Calculated properties

crystal, theory, remark, adsorption energy from the free atom (negative if bound) [eV]
a single Si adatom on Mo(211), PBEsol, not checked against measurements, -6.501
"single Cl adatom on bare CoSi2(111), ending in a Si-Co-Si trilayer", r2SCAN+rVV10, not checked against measurements, -3.420
"Nb/Nb(100), single adatom", r2SCAN+rVV10, this method missed its lab check on metal adatoms, -6.331
isolated B atom on a single WSe2 layer, HSE06+D3(BJ)//r2SCAN+rVV10, "not checked against measurements; the adatom is metastable, as it's lower once it enters or rearranges the surface", -2.140